Computed values

the gas-phase oxidative addition Ru(Me-amd)2(CO) + SiH2Cl2 → RuH(Me-amd)2(SiHCl2)(CO) (Me-amd: N,N'-dimethylacetamidinate) was studied in ωB97X-D3(BJ) (remark: the bond is only partly broken in the product), where its Hirshfeld charge on Ru in the product equals 0.37 e.